Q: What does DD-PBE0 on HSE06 geometries give for the Zr_Hf–Y_Hf center in ferroelectric orthorhombic HfO₂ (charge +1, spin 1, about C1 symmetry, nucleus: Hf with 7 O at 2.02 to 2.18 Å, 2.18 Å from the atom with the most spin) (remark: the electron may be partly the host's own)?
A: The site spin magnetisation (Voronoi-cell integration) is -0.023 electrons.